tetragonal LaYAgAl intermetallic in P4mm, #99; r2SCAN; resistivity times mean free path, ρλ (in the basal plane) 16.82 10⁻¹⁶ Ω m²; resistivity times mean free path, ρλ (along c) 21.45 10⁻¹⁶ Ω m²
hexagonal TiZnAl intermetallic in P-6m2, #187, lattice parameters set to TiZnGa values; r2SCAN; resistivity times mean free path, ρλ (in the basal plane) 37.77 10⁻¹⁶ Ω m²; resistivity times mean free path, ρλ (along c) 8.762 10⁻¹⁶ Ω m²
tetragonal BaNa2La intermetallic in P4/mmm, #123, lattice parameters set to BaCa2La values; PBEsol; resistivity times mean free path, ρλ (in the basal plane) 13.22 10⁻¹⁶ Ω m²; resistivity times mean free path, ρλ (along c) 26.52 10⁻¹⁶ Ω m²
hexagonal LaHfAu2Ga2 intermetallic in P-6m2, #187; PBEsol; resistivity times mean free path, ρλ (in the basal plane) 18.73 10⁻¹⁶ Ω m²; resistivity times mean free path, ρλ (along c) 11.88 10⁻¹⁶ Ω m²; Poisson's ratio (Hill average) 0.292; longitudinal speed of sound in a polycrystal 3.903 km/s; transverse speed of sound in a polycrystal 2.114 km/s; elastic Debye temperature 257.4 K
tetragonal Ta2SiP in P4mm, #99, lattice parameters set to W2SiP values; r²SCAN+D3(BJ)-ATM; resistivity times mean free path, ρλ (in the basal plane) 9.757 10⁻¹⁶ Ω m²; resistivity times mean free path, ρλ (along c) 24.82 10⁻¹⁶ Ω m²
rhombohedral LaPdCuGa intermetallic in R3m, #160; r2SCAN; resistivity times mean free path, ρλ (in the basal plane) 9.826 10⁻¹⁶ Ω m²; resistivity times mean free path, ρλ (along c) 35.26 10⁻¹⁶ Ω m²
rhombohedral Zr2RuAl3 intermetallic in R-3m, #166; PBEsol; resistivity times mean free path, ρλ (in the basal plane) 16.22 10⁻¹⁶ Ω m²; resistivity times mean free path, ρλ (along c) 10.40 10⁻¹⁶ Ω m²; Poisson's ratio (Hill average) 0.271; longitudinal speed of sound in a polycrystal 6.442 km/s; transverse speed of sound in a polycrystal 3.611 km/s; elastic Debye temperature 467.4 K
TiN in P63/mmc, started as wurtzite; r2SCAN; resistivity times mean free path, ρλ (in the basal plane) 9.559 10⁻¹⁶ Ω m²; resistivity times mean free path, ρλ (along c) 7.205 10⁻¹⁶ Ω m²; energy relative to the rocksalt structure 110.0 meV/atom